Simulation summary

- low-density a-InGaZnO<sub>4</sub> (ρ = 4.75 g/cm³), Zn atom (bonded to 4 O; 3.52 Å from the defect) at an O vacancy (charge +2; the missing O was bonded to 1 In and 2 Ga; nearest metals In at 2.5 Å, Ga at 2.6 Å, Ga at 2.8 Å, Zn at 3.3 Å and Zn at 3.3 Å): LAK on r2SCAN geometries (remark: such values missed their lab check; a learned potential made the glass) ⁶⁷Zn NQCC (C_Q) 46.2 MHz
- the reaction MoF6* + B* → MoF5* + BF* on Mo(110): harmonic transition-state theory on optB88-vdW//rev-vdW-DF2 (remark: the same calculation in rev-vdW-DF2 missed its lab check on barriers; further bonds break past the saddle) log10 k<sub>b</sub> (s⁻¹ per site, unit coverages) at 300 °C -12.7
- sphalerite-type ZnO with Be occupying 25% of the cation sublattice, stress-free, one quasi-random Zn36Be12O48 cell: r2SCAN+rVV10 CN_eff(Zn) 4.0, mean bond length of zinc atoms 1.957 Å, CN_eff(Be) 4.0, mean bond length of beryllium atoms 1.685 Å, CN_eff(O) 3.5, mean bond length of oxygen atoms 1.843 Å
- SiCl<sub>4</sub> adsorbed on the hydroxylated monoclinic HfO<sub>2</sub> (001) surface (7.6 bridging OH/nm²), coverage 0.95 per nm², intact: HSE06-D3//r2SCAN+rVV10 (remark: not checked against measurements) electronic adsorption energy ΔE<sub>ads</sub>, exothermic negative -1.89 eV